Q: What does r2SCAN give for the hafnium zirconium niobium nitride HfZrNbN3 (space group #156) ((0001) in-plane biaxial strain of +2.4%)?
A: The out-of-plane strain ε⊥ for the (0001) orientation is -2.144 %.